DFT results

## GaP, at 3 GPa
GLLB-SC results
reciprocal of the direction-averaged inverse hole effective mass: 0.249 mₑ
lab value: GaP (F-43m) at ambient pressure: hole mass = 0.6 m_e (weighted average)

## cubic LaAlO3 in Pm-3m
DFT (PBEsol) results
remark: doubtful
reciprocal of the direction-averaged inverse hole effective mass: 0.885 mₑ

## Ga5AlN6 in No. 156
DFT (PBEsol) results
reciprocal of the direction-averaged inverse hole effective mass: 0.523 mₑ

## Rb2CsScF6 in No. 87
DFT (PBEsol) results
remark: doubtful
reciprocal of the direction-averaged inverse hole effective mass: 3.489 mₑ